crystal & system & functional & remark & result \\
\hline
Al(C$_{2}$H$_{5}$)$_{3}$Cl* dissociation to Al(C$_{2}$H$_{5}$)$_{3}$* + Cl* on the (110) face of the γ phase of TiAl, Al-terminated & - & r²SCAN+rVV10//rev-vdW-DF2 & the same calculation in rev-vdW-DF2 missed its lab check; only an estimate, as no saddle converged; the slab's lower magnetic state isn't used & activation energy (E$_{a}$) relative to the adsorbed reactant state 0.60 eV \\
H diffusion toward the bulk at the Si-terminated NiSi$_{2}$(111) surface & starting at the energetically preferred surface site and ending at the preferred site in the first 2.58 Å below the surface, 2.0 H atoms/nm² & r²SCAN+rVV10 on rescaled rev-vdW-DF2 geometries & not checked against measurements & overall barrier height excluding zero-point energy 2.00 eV \\
the product complex of the gas-phase silylation Al(CH3)2Cl + Si2H6 → Al(SiH3)(CH3)2 + SiH3Cl & singlet & PW6B95-D3(BJ)//ωB97X-D3(BJ) & not checked against measurements & ΔH(298 K) relative to separated reactants 49.6 kJ mol⁻¹ \\
amorphous InGaZnO$_{4}$ cooled from the melt at 270 K/ps & O atom (bonded to 2 Ga and 1 Zn; 2.99 Å from the defect) at an O vacancy holding two H (charge 0; as two H on metals; the missing O was bonded to 2 In and 1 Ga; nearest metals Ga at 1.8 Å, In at 2.3 Å, Zn at 2.8 Å, In at 2.9 Å and Zn at 3.5 Å) & HSE06 on r²SCAN geometries & such values missed their lab check; a learned potential made the glass; includes a lasting rearrangement of the glass & nuclear quadrupole coupling constant C_Q of ¹⁷O 5.62 MHz \\
bare monoclinic-phase HfO$_{2}$ ($\bar{1}$11) substrate & F atom (bonded to Mo; F-Mo 1.84 Å) of intact adsorbed MoF6, surface concentration Γ = 0.76 nm⁻² & r²SCAN ΔSCF on r²SCAN+rVV10 geometries & its lab check passed, but had no case like this; at best metastable, as a reacted form is lower; less sure, as electrons probably drifted into a level that the hole pulls down & F 1s core ionization energy (relative to the vacuum level of the surface with no adsorbate, calibrated using one experimental peak) 690.32 eV \\
monolayer α-In$_{2}$Se$_{3}$ (tetrahedral side up) sliding over monolayer α-In$_{2}$Se$_{3}$ (tetrahedral side down) from the AbBcA BaCcB to the AbBcA CbAaC configuration & in-plane lattice strained +4% along both axes, site letters run upward, cations lowercase and anions uppercase & r²SCAN+rVV10 & not checked against measurements & monolayer 2D elastic constant C11 56.5 N/m; monolayer 2D elastic constant C12 22.7 N/m \\
an O vacancy near the interface of amorphous SiO2 on amorphous InGaZnO4 & 0.3 Å into the amorphous SiO2 from interface 1, at a site bonded to 1 In + 1 Si + 1 Zn & HSE & one site in one model; shallow levels aren't counted; a nearby site is lower; a lower state of another sort isn't counted & most stable charge state over the full E$_{F}$ range of the a-InGaZnO$_{4}$ bandgap 2 e \\
aqueous [Au(C3H3O4)(OH)]⁻ & linear, singlet, ligand bound by 1 carboxyl O, protonated at carboxyl O; ligand, in any protonation state: malonate & B3LYP-D4/C-PCM with no outer waters & - & harmonic frequency of the highest-energy normal mode 3784 cm^-1 \\